Computed values

r2SCAN meta-GGA run on SrLaPt2In4 [Amm2] finished: first-neighbor distance r(Pt–In) = 2.79 angstrom, first-neighbor distance r(La–Pt) = 3.08 angstrom, first-neighbor distance r(Sr–Pt) = 3.08 angstrom